Calculated properties

DFT-PBEsol gives Ra₂Sr₄NiPdO₁₀ (C2/m, No. 12) an enthalpy of mixing ΔH_mix from the Immm end members RaSr₂PdO₅ and RaSr₂NiO₅ of -0.624 meV atom⁻¹.